Simulation summary

Calculations on simple cubic bismuth with PBE+D3 yield a mean density of states in a window of roughly ±0.2 eV centred on E_F of 0.554 states/eV per atom.
With r2SCAN, we obtain for Bi3As5 [R3m, rhombohedral] (P = 1 GPa) (remark: doubtful) a mean density of states in a window of roughly ±0.2 eV centred on E_F of 0.059 states/eV per atom.
Calculations on RuCoNiAl3 [P3m1, trigonal] with PBEsol yield a mean density of states in a window of roughly ±0.2 eV centred on E_F of 0.453 states/eV per atom.
Calculations on TiTaAl6 [C2/m] (+2% biaxial strain in the (001) plane) with PBE yield a mean density of states in a window of roughly ±0.2 eV centred on E_F of 0.296 states/eV per atom.